Formula  Space group  Case  Method  Remark  Energy relative to the Cm order with 54% unlike pairs [meV/atom]
Al1 N4 Sc2 Y1  P1  P1 order with 58% unlike pairs  GGA-PBE  doubtful: it includes the strain energy of another functional's geometry  24.95
Al2 As3 Ga1 In1 Sb1  Cm  Cm order with 46% unlike pairs  r²SCAN  -  0.522